PBE predicts that NiCo2Se4 [Fd-3m] has an electronic density of states near the Fermi level (within about 0.4 eV) of 0.535 states/eV per atom. LDA predicts that NbMoN2 [P3m1] (on the lattice of HfMoN2) has an electronic density of states near the Fermi level (within about 0.4 eV) of 0.418 states/eV per atom. r2SCAN gives Au9InSn2 [P2] (+3.6% biaxial strain in the (001) plane) an electronic density of states near the Fermi level (within about 0.4 eV) of 0.322 states/eV per atom and a direction-averaged in-plane stress σip (positive for tension) of 1.924 GPa. rev-vdW-DF2 predicts that ZrMo3S8 [Pmm2, orthorhombic] (-2.4% biaxial strain in the (010) plane) (remark: doubtful: the average over energy may be far from the value at the Fermi level itself, and can even change the other way) has an electronic density of states near the Fermi level (within about 0.4 eV) of 0.312 states/eV per atom.